Simulation summary

Within r2SCAN meta-GGA, the (-221) face of triclinic V₇S₈ (vanadium sulfide) (#2) (V₅S₆ (out of V₇S₈) termination above V₇S₈) is found to have a vacuum work function of 4.72 eV.
Within r2SCAN+rVV10 with HSE06 band edges, a missing gallium atom in tetragonal Ga₂GeTe (#122) (at the allowed chemical potentials that minimize its formation energy) (remark: further charges may be stable) is found to have a defect formation energy E^f for a mid-gap Fermi level of 1.83 eV.
Within r2SCAN meta-GGA, the (100) face of orthorhombic BaSr₂ZnO₄ (barium strontium zinc oxide) (#63) (BaSr₂ZnO₄ termination above BaSr₂ZnO₄) is found to have an occupied surface-state energy relative to the VBM of 0.90 eV, a lowest empty surface level below the bottom of the conduction band of 0.67 eV and an isotropic surface stress f (tensile positive) of 0.6 N/m.
A neutral missing bismuth atom in orthorhombic La-Ni-Bi compound La₂NiBi (#62) (Bi-rich conditions) was studied in r2SCAN+rVV10, where its formation energy of the unrelaxed defect equals 3.72 eV and its ΔM_net equals 0.2 μB.